DFT results

When CdTe (F-43m) (in shear on (111) along [-1-12], other stresses relaxed) is calculated with GGA-PBEsol (remark: past the first instability in r2SCAN), the true (Cauchy) shear stress when sheared by 28% is 3.65 GPa, the true (Cauchy) shear stress when sheared by 31.5% is 3.97 GPa, the true (Cauchy) shear stress when sheared by 35% is 4.20 GPa, the true (Cauchy) shear stress when sheared by 38.5% is 4.25 GPa, the true (Cauchy) shear stress when sheared by 42% is 4.18 GPa and the true (Cauchy) shear stress when sheared by 45.5% is 3.89 GPa.

When an ordered alloy formed by replacing 1 out of every 8 In atoms with Cd in InP (indium phosphide) (F-43m, #216) (neutral In7CdP8 cell of symmetry F-43m, in shear on (111) along [11-2], other stresses relaxed) is calculated with r²SCAN, the true (Cauchy) shear stress when sheared by 42% is 4.40 GPa and the true (Cauchy) shear stress when sheared by 45.5% is 4.36 GPa.

We ran GGA-PBEsol on ZnTe (zinc telluride) (F-43m, #216) (in shear on (111) along [-1-12], other stresses relaxed) and found that its true (Cauchy) shear stress when sheared by 1.4% is 0.27 GPa, its true (Cauchy) shear stress when sheared by 3.5% is 0.70 GPa, its true (Cauchy) shear stress when sheared by 7% is 1.46 GPa, its true (Cauchy) shear stress when sheared by 10.5% is 2.27 GPa, its true (Cauchy) shear stress when sheared by 14% is 3.11 GPa and its true (Cauchy) shear stress when sheared by 17.5% is 3.95 GPa.

When HfB2 (hafnium diboride) (P6/mmm, #191) (AlB2-type structure, in shear on (0001) along [1-100], other stresses relaxed) is calculated with RPBE, the true (Cauchy) shear stress when sheared by 21% is 37.9 GPa.

When RuSi (Pm-3m) (in shear on (001) along [100], other stresses relaxed) is calculated with RPBE (remark: past the first instability in r2SCAN), the true (Cauchy) shear stress when sheared by 35% is 21.4 GPa.

When Ru (Fm-3m) (in shear on (001) along [100], other stresses relaxed) is calculated with r²SCAN (remark: past the first instability in r2SCAN), the true (Cauchy) shear stress when sheared by 22.8% is 38.3 GPa, the true (Cauchy) shear stress when sheared by 23.6% is 37.5 GPa and the true (Cauchy) shear stress when sheared by 24.5% is 36.3 GPa.

When CoSn (P6/mmm, #191) (CoSn-type structure, in shear on (0001) along [-12-10], other stresses relaxed) is calculated with RPBE, the true (Cauchy) shear stress when sheared by 1.4% is 0.91 GPa, the true (Cauchy) shear stress when sheared by 3.5% is 2.26 GPa, the true (Cauchy) shear stress when sheared by 7% is 4.39 GPa, the true (Cauchy) shear stress when sheared by 10.5% is 6.29 GPa, the true (Cauchy) shear stress when sheared by 14% is 7.86 GPa and the true (Cauchy) shear stress when sheared by 17.5% is 9.04 GPa.

When NiAl (nickel monoaluminide) (Pm-3m, #221) (under a constant hydrostatic tension of 2 GPa, in shear on (110) along [001], other stresses relaxed, stress and strain counted from the hydrostatic state) is calculated with GGA-PBEsol (remark: past the first instability in r2SCAN), the true (Cauchy) shear stress when sheared by 21% is 16.1 GPa, the true (Cauchy) shear stress when sheared by 24.5% is 16.2 GPa and the true (Cauchy) shear stress when sheared by 28% is 15.9 GPa.

We ran RPBE on an ordered alloy formed by replacing 1 out of every 16 Ge atoms with Pb in Ge (germanium) (Fd-3m, #227) (neutral Ge15Pb cell of symmetry F-43m, in shear on (111) along [11-2], other stresses relaxed) and found that its true (Cauchy) shear stress when sheared by 1.4% is 0.41 GPa, its true (Cauchy) shear stress when sheared by 3.5% is 1.02 GPa, its true (Cauchy) shear stress when sheared by 7% is 1.97 GPa, its true (Cauchy) shear stress when sheared by 10.5% is 2.78 GPa, its true (Cauchy) shear stress when sheared by 14% is 3.44 GPa and its true (Cauchy) shear stress when sheared by 17.5% is 3.85 GPa.

We ran r²SCAN on Al3Sc (scandium trialuminide) (Pm-3m, #221) (L12 structure, in shear on (001) along [100], other stresses relaxed) and found that its true (Cauchy) shear stress when sheared by 1.4% is 1.21 GPa, its true (Cauchy) shear stress when sheared by 3.5% is 2.94 GPa, its true (Cauchy) shear stress when sheared by 7% is 5.51 GPa, its true (Cauchy) shear stress when sheared by 10.5% is 7.70 GPa, its true (Cauchy) shear stress when sheared by 14% is 8.76 GPa and its true (Cauchy) shear stress when sheared by 17.5% is 9.55 GPa.

When Ti2AlN (P6_3/mmc, #194) (MAX-phase structure, in shear on (10-10) along [-12-10], other stresses relaxed) is calculated with r²SCAN, the true (Cauchy) shear stress when sheared by 21% is 21.3 GPa, the true (Cauchy) shear stress when sheared by 24.5% is 22.2 GPa, the true (Cauchy) shear stress when sheared by 26.2% is 22.1 GPa and the true (Cauchy) shear stress when sheared by 28% is 20.8 GPa.

We ran RPBE on TaN (P-62m) (ε-phase structure, in shear on (11-20) along [0001], other stresses relaxed) and found that its true (Cauchy) shear stress when sheared by 1.4% is 2.51 GPa, its true (Cauchy) shear stress when sheared by 3.5% is 6.23 GPa, its true (Cauchy) shear stress when sheared by 7% is 12.1 GPa, its true (Cauchy) shear stress when sheared by 10.5% is 17.3 GPa, its true (Cauchy) shear stress when sheared by 14% is 21.3 GPa and its true (Cauchy) shear stress when sheared by 15.8% is 22.5 GPa.

When Nb (niobium) (Im-3m, #229) (in shear on (112) along [11-1], other stresses relaxed) is calculated with r²SCAN (remark: the structure may change to another form before the highest stress), the true (Cauchy) shear stress when sheared by 28% is 11.4 GPa.

We ran rev-vdW-DF2 on ZrS2 (P-3m1) (1T polytype, in shear on (0001) along [-1100], other stresses relaxed) (remark: the indices depend on the axes' setting, which may be turned 180° about c from the usual one) and found that its true (Cauchy) shear stress when sheared by 17.5% is 0.78 GPa.